{"formula": "CuVO3", "sg": "Im-3, No. 204", "xc": "DFT (r2SCAN)", "elastic constant C11 [GPa]": 435, "elastic constant C12 [GPa]": 146, "elastic constant C44 [GPa]": 92.1}
{"formula": "Na2CuFeF7", "sg": "Cc, No. 9", "xc": "r2SCAN+U", "elastic constant C44 [GPa]": 24.4, "elastic constant C55 [GPa]": 27.7, "elastic constant C66 [GPa]": 27.7, "elastic constant C15 [GPa]": 9.8, "elastic constant C25 [GPa]": -2.4, "elastic constant C35 [GPa]": 3.7}
{"formula": "Y4Rh12Si", "sg": "Im-3m, No. 229", "xc": "DFT (r2SCAN)", "elastic constant C11 [GPa]": 242, "elastic constant C12 [GPa]": 145, "elastic constant C44 [GPa]": 65.1}
{"formula": "CdO", "sg": "P3m1, No. 156", "xc": "DFT (r2SCAN)", "elastic constant C11 [GPa]": 136, "elastic constant C12 [GPa]": 107, "elastic constant C13 [GPa]": 91.5, "elastic constant C33 [GPa]": 120, "elastic constant C44 [GPa]": 16.6, "elastic constant C14 [GPa]": 0.0}
{"formula": "SrZnIn2", "sg": "Cmcm", "xc": "DFT (r2SCAN)", "elastic constant C44 [GPa]": 34.9, "elastic constant C55 [GPa]": 27.9, "elastic constant C66 [GPa]": 27.4}
{"formula": "TiF4", "sg": "Pnma", "xc": "r2SCAN+rVV10", "elastic constant C11 [GPa]": 28.7, "elastic constant C12 [GPa]": 9.4, "elastic constant C13 [GPa]": 14.4, "elastic constant C22 [GPa]": 261, "elastic constant C23 [GPa]": 6.8, "elastic constant C33 [GPa]": 33.5}
{"formula": "V3Ga", "sg": "P4/mmm", "xc": "DFT (r2SCAN)", "elastic constant C11 [GPa]": 252, "elastic constant C12 [GPa]": 23.3, "elastic constant C13 [GPa]": 105, "elastic constant C33 [GPa]": 206, "elastic constant C44 [GPa]": 128, "elastic constant C66 [GPa]": 56.2}
{"formula": "sarcopside-type Ni3(PO4)2", "sg": "P21/c", "xc": "r2SCAN+U", "elastic constant C46 [GPa]": -14.6}